First-principles data

| Formula | Symmetry | Case | Theory | e²Qq/h (¹⁴N) [MHz] | Voronoi spin population of the atom [electrons] |
|---|---|---|---|---|---|
| wurtzite AlN | P63mc | Os on Al's site, charge +3, spin 1, about C3v symmetry, nucleus: N with 1 Os at 1.90 Å and 3 Al at 2.01 Å, 1.9 Å from the atom with the most spin | r2SCAN on HSE06 geometries | 2.04 | 0.184 |